Calculated properties

Crystal  System  Functional  Remark  Result
O interstitial in amorphous In-Ga-Zn-O (In:Ga:Zn = 5:1:6)  charge -2, as an oxide ion, with O bonded to Zn at 1.98 Å, Zn at 2.02 Å, In at 2.15 Å, In at 2.39 Å  r²SCAN  a learned potential made the glass  wavenumber of the highest harmonic normal mode of the defect in a frozen host 491 cm-1; AIM charge q(O) of that atom -1.27 e
F_i in amorphous InGaZnO₄ generated with a cooling rate of 3 K/ps  charge -1, as a fluoride ion, with F bonded to Ga at 2.00 Å, Zn at 2.13 Å, In at 2.30 Å  r²SCAN  a learned potential made the glass  wavenumber of the highest harmonic normal mode of the defect in a frozen host 374 cm-1; AIM charge q(F) of that atom -0.80 e